DFT results

crystal & space group & system & theory & result & observed \\
\hline
Cu2 S1 Se3 Si1 Zn1 & P1 & - & HSE06 hybrid DFT & calculated band gap 2.1 eV & - \\
O3 Te1 & R$\bar{3}$c & - & HSE06, with r2SCAN's spin-orbit correction & calculated band gap in the photodiode 3.02 eV & - \\
Au2 S1(211) surface & Pn$\bar{3}$m & - & r2SCAN meta-GGA & surface energy 0.6 J/m² & - \\
SrBiO3 & P21/c & - & r2SCAN with the gap of HSE06, with independent particles & highest principal long-wave refractive index 2.43; energy of the single oscillator that stands for its dispersion 4.1 eV & - \\
In4 S1 Se3 & R3m & - & HSE06 hybrid DFT & calculated least direct gap 1.26 eV & - \\
As1 B6 & R$\bar{3}$m & - & DD-r2SCANH with spin-orbit coupling & excess of the least direct gap over the band gap by DD-r2SCANH 0.13 eV & - \\
Br1 Nb1 Te4 & C2/c & - & r2SCAN+rVV10 & lattice thermal conductivity along a at 300 K by the Boltzmann equation in r2SCAN 1.54 W/(m K); lattice thermal conductivity along b at 300 K by the Boltzmann equation in r2SCAN 0.57 W/(m K); lattice thermal conductivity along c at 300 K by the Boltzmann equation in r2SCAN 3.84 W/(m K); free path beyond which half of the heat is carried at 300 K by the Boltzmann equation in r2SCAN 24.5 nm; mean lattice thermal conductivity with one isotope of each element at 300 K by the Boltzmann equation in r2SCAN 1.90 W/(m K); share of the heat-carrying phonons' scattering that is by four-phonon collisions at 300 K by the Boltzmann equation in r2SCAN 9.3 % & - \\
Bi1 Nb1 O4 & Pbcn & - & the Bethe-Salpeter equation (on r2SCAN's bands) & binding energy of the lowest singlet exciton by the Bethe-Salpeter equation 0.344 eV; height of the lowest singlet exciton above the lowest triplet 27.3 meV; best-polarised oscillator strength of the first bright exciton 1.06 per nm³; total oscillator strength of the first bright exciton 0.35 per nm³; separation of the lowest singlet from the first that isn't dark 78 meV; height of the first bright exciton above the lowest singlet 78 meV & - \\
Cd3 I3 P1 & Pm & - & r2SCANh & calculated band gap 2.4 eV & - \\
As2 In1 Pd7 & I4/mmm & - & r2SCAN meta-GGA & volume 16 Å³ per atom & - \\
ottemannite Sn2S3 & Pnma & temperature: 600, carriers: holes, doping: 19 & AMSET, without screening, in r2SCAN with spin-orbit coupling & mobility of holes at 600 K by AMSET 6 cm²/(V s); Seebeck coefficient with 10¹⁹ holes per cm³ at 600 K by AMSET 420 μV/K; peak power factor with holes at 600 K by AMSET 6.0 μW/(cm K²) & - \\
Ag1 Cu1 Sn1 Te4 Zn1 & I$\bar{4}$ & - & HSE06 hybrid DFT & calculated least direct gap 0.43 eV & - \\
Ca3 Ga2 Hf2 O12 Si1 & I4$_1$/acd & temperature: 300, mass of: Hf, mass: 118.7 & Boltzmann equation in r2SCAN, with Hf's mass set to 118.7 & mean width of the phonons, as a share of their frequency, at 300 K by the Boltzmann equation in r2SCAN, with one element's mass changed 1.50 %; share of the lattice thermal conductivity that is tunnelling between modes at 300 K by the Boltzmann equation in r2SCAN, with one element's mass changed 15.66 %; share of the heat-carrying phonons' scattering that is by four-phonon collisions at 300 K by the Boltzmann equation in r2SCAN, with one element's mass changed 5.1 %; free path beyond which half of the heat is carried at 300 K by the Boltzmann equation in r2SCAN, with one element's mass changed 45.8 nm & - \\
Dion–Jacobson RbLaTa$_2$O$_7$ & - & - & r2SCAN meta-GGA & density 6.87 g/cm³; energy above competing phases 14 meV/atom; cohesive energy 6.88 eV/atom & - \\
C1 Ru3 Sn1 & Pm$\bar{3}$m & - & r2SCAN meta-GGA & magnetic moment 0.0 μB per atom & - \\
Ag2 B1 Ga1 O4 & I$\bar{4}$ & - & an optimally tuned hybrid with spin-orbit coupling & calculated band gap 3.4 eV & - \\
Al2 Ge1 Te1 & I$\bar{4}$2d & - & HSE06 hybrid DFT & calculated least direct gap 1.63 eV; calculated band gap with spin-orbit coupling 1.47 eV & - \\
skutterudite LaFe$_4$As$_{12}$ & - & wavelength: 5000, thickness: 10 & r2SCAN, from the optical spectrum & plasma energy of the free electrons 1.18 eV & - \\
Al2 P4 Sr3 & C2/c & - & r2SCAN meta-GGA & volume 25 Å³ per atom & - \\
CdInSbTe & Pmn21 & - & HSE06 hybrid DFT & calculated least direct gap 0.78 eV & - \\
Ge1 O4 Sr2 & P2$_1$/c & - & r2SCAN meta-GGA & formation energy -2.7 eV per atom & - \\
Co1 Ge2(201) surface & Cmce & ISPIN = 1 & DFT (PBEsol) & surface energy 1.4 J/m² & - \\
As1 K1 Sn1 & P6$_3$mc & - & r2SCAN+rVV10 & lattice thermal conductivity in its best direction at 300 K by the Boltzmann equation in r2SCAN 4.06 W/(m K) & - \\
As1 Ni1 Se1 & P2$_1$3 & - & r2SCAN meta-GGA & magnetic moment 0.0 μB per atom & - \\
Sc4SeS5 & C2/m & - & r2SCAN's bands fitted to HSE06's (with spin-orbit coupling) & band gap of the bands used, in HSE06 with spin-orbit coupling 0.96 eV & - \\
Ag3 As1 S4 & Pmn2$_1$ & - & HSE06+D3 & calculated least direct gap 1.73 eV; density 5.03 g/cm³; energy above competing phases -8 meV/atom & - \\
scheelite-type BaWO$_4$ & I4$_1$/a & - & r2SCANh & formation energy -2.9 eV per atom & formation enthalpy = -2.823 eV/atom (tetragonal) \\
Al2 Bi1 S4 & P4/nnc & - & strained cells' stresses (r2SCAN+rVV10) & longitudinal modulus, as AMSET was given it 59 GPa & - \\
Mn1 Pt2 Si1 & Cmcm & - & r2SCAN+DMFT at 600 K with a fixed double counting, paramagnetic, with an assumed rate for phonons & paramagnet's resistivity at 600 K by DMFT 147 μΩ cm; paramagnet's Seebeck coefficient at 600 K by DMFT 11 μV/K & - \\
Ba1 In2 P2 & P2$_1$/m & - & HSE06 hybrid DFT & formation energy -0.7 eV per atom & - \\
F1 Nb1 O4 Zr1 & P222$_1$ & temperature: 300, carriers: electrons, doping: 19 & AMSET in r2SCAN with spin-orbit coupling & mobility of electrons at 300 K by AMSET 10 cm²/(V s); Seebeck coefficient with 10¹⁹ electrons per cm³ at 300 K by AMSET -400 μV/K; peak power factor with electrons at 300 K by AMSET 10.9 μW/(cm K²) & - \\
spinel MnCr$_2$S$_4$(111) surface & - & - & r2SCAN meta-GGA & surface energy 1.0 J/m² & - \\